Within ωB97M-V//ωB97X-D3(BJ), the gas-phase dissociative ionization e⁻ + Mo(CO)4(NMe3) → Mo(CO)3(NMe3)⁺ + CO + 2 e⁻ (remark: not checked against measurements; far from the other functionals) is found to have a thermodynamic threshold (T = 0 K) of 8.05 eV.